Simulation summary

The (001) face of Zr3Zn4In2 in C2/m (14.7 Å thick film) was studied in DFT (r2SCAN), where its work function φ equals 4.15 eV. Within r²SCAN+D3(BJ)-ATM, the (110) face of TaMoO4 in I4_1md (9.7 Å thick film) is found to have a work function φ of 5.17 eV. The (100) surface of YNi4Sn6 in I-42m (10.1 Å film) was studied in r²SCAN+SOC, where its work function φ equals 4.37 eV. The (110) face of Ti2VCN2 in I4/mmm (8.3 Å thick film) was studied in DFT (LDA), where its work function φ equals 3.81 eV. Within hybrid DFT (HSE06), a (100) film of SrPd2InSn (about 9 Å thick (on the ordered crystal's own axes), with Ge for the outermost Sn) is found to have a work function φ of 3.65 eV. Within DFT (r2SCAN), the (001) face of BaPtGa in P2_13 (6.8 Å thick film) is found to have a work function φ of 2.78 eV. A (110)-oriented film of ScAg8Zn2 (approximately 8 Å thick, indexed in the ordered unit cell, with Au on the outermost Ag sites) was studied in DFT (PBEsol), where its work function φ equals 4.60 eV. Within HISS, the (100) face of Pt5Sn in C2/m (8.3 Å thick film) is found to have a work function φ of 5.12 eV. Within r²SCAN+SOC, germanium substituting for bismuth (GeBi) (11-fold site) in a sheet of CuBi (1 out of 16) (remark: doubtful) is found to have a work function φ of 3.87 eV. The (101) face of ordered Zr2Ge0.5Si0.5 in P4/mcc (8.3 Å thick film) was studied in r²SCAN+SOC, where its work function φ equals 3.34 eV. Within DFT (r2SCAN), the (11-20) surface of HfTi2C2N in P3m1 (7.8 Å film) is found to have a work function φ of 3.51 eV. The (100) surface of Sc4FeCo3 in I4/mmm (4.3 Å film) was studied in DFT (r2SCAN), where its work function φ equals 3.41 eV. Within hybrid DFT (HSE06), the (110) face of Mn5Fe2Ni3 in P4/mmm (4.0 Å thick film) is found to have a work function φ of 3.91 eV. The (100) face of Ca2Al3 in Fdd2 (5.1 Å thick film) was studied in DFT (PBEsol), where its work function φ equals 2.87 eV. Within DFT (PBEsol), tantalum substituting for titanium (TaTi) in a sheet of TiS2 (titanium disulfide) (x_Ta = 6.25%) is found to have a work function φ of 5.69 eV. The (100) face of NbPt3 in Pmmn (6.8 Å thick film) was studied in DFT (PBEsol), where its work function φ equals 5.17 eV. The (010) face of ScAu5 in C2/m (4.1 Å thick film) was studied in MS1, where its work function φ equals 4.70 eV. Within r²SCAN+D3(BJ), an isolated sheet of PoSbBr in P3m1 (4L) (remark: doubtful) is found to have a work function φ of 6.57 eV. The (10-10) face of BaMgAu2Zn2 in P-3m1 (15.6 Å thick film) was studied in optB88-vdW, where its work function φ equals 4.08 eV. The (10-10) face of ZrCoC in P-62m (5.1 Å thick film) was studied in r²SCAN+rVV10, where its work function φ equals 3.45 eV. A (10-10)-oriented film of Mg6MnGa2 (thickness t ≈ 14 Å (ordered-cell indices)) was studied in hybrid DFT (HSE06) (remark: not the ground state; doubtful), where its work function φ equals 3.86 eV. The (11-20) face of Y3AuZn2 in P-3m1 (10.0 Å thick film) was studied in DFT (PBEsol), where its work function φ equals 3.52 eV. Within DFT (PBEsol), the (001) surface of RbIF in I4/mmm (10.3 Å film) is found to have a work function φ of 6.63 eV. Within DFT (r2SCAN), the (110) face of NiAl4 in I4/mmm (3.9 Å thick film) is found to have a work function φ of 4.53 eV.